AgHf, (001)-cut slab, thickness ≈ 13 Å; r2SCAN; N(E) within ~0.2 eV of EF 0.857 states/eV per atom